Crystal & Symmetry & System & Functional & Remark & Result & expt. \\
\hline
RuCoAl2 & P4/mmm & (110) surface, 10.3 Å film & DFT-LDA & - & electronic density of states near the Fermi level (within about 0.2 eV) 0.858 states/eV per atom & - \\
CoNiSi4 & P4/mmm & neutral C interstitial, 24-atom cell, from the pure elements & PET-OMat-S (machine-learned potential) & - & defect formation energy 3.80 eV & - \\
La2TaNbO8 & P2 & neutral Ta interstitial, 24-atom cell & AM05 & doubtful: the moment doesn't fit the electron count, so bands are partly filled on this k-mesh & net spin magnetisation per cell 0.824 Bohr magnetons; maximum spin magnetic moment on a single atom 0.303 Bohr magnetons & - \\
zinc-blende aluminum nitride & - & (110) face, film thickness 7.7 Å & HSE06 hybrid DFT & - & ionization potential 6.34 eV & AlN (P63mc): ionisation energy = 9.5 eV (air-exposed epitaxial film, unchanged after sputter and anneal, synchrotron ARUPS) \\
beta-CdH2O2 & - & ultrathin sheet, 2L & DFT-LDA & - & ionization potential 4.48 eV & - \\
gamma-P3N5 & Imm2 & (100) surface, 6.5 Å film & DFT-LDA & - & surface energy γ 4.02 J/m^2 & - \\
wurtzite GaP & P63mc & (11-20) surface, 11.6 Å film & PBEsol+D3(BJ) & doubtful: it includes the strain energy of another functional's geometry & surface energy γ 1.08 J/m^2 & GaP (zinc-blende, F-43m): surface energy = 1.9 J/m² ((110) face) \\
TiMoWSnS8 & P-1 & - & r2SCAN meta-GGA & doubtful: the cell and its end members may not have kept one structure & ΔE_mix vs. C2/m TiMo2SnS8 and C2/m TiW2SnS8 -2.412 meV per atom & - \\
Sn2GeSeTe2 & P3m1 & (11-20) face, film thickness 4.3 Å & WC & doubtful: it includes the strain energy of another functional's geometry & surface energy γ 0.30 J/m^2 & - \\
ScZnAlO4 & Imma & - & DFT (PBEsol) & - & V/N 10.7 Å^3/atom & - \\
InGaAlP3 & P3m1 & (11-20) face, film thickness 4.0 Å & DFT-LDA & - & CBM depth below vacuum 3.98 eV & - \\
tungsten disilicide & - & (001)-cut slab, t ≈ 12 Å, outermost Si atoms replaced with Ge & DFT (PBE) & - & work function φ 4.48 eV & - \\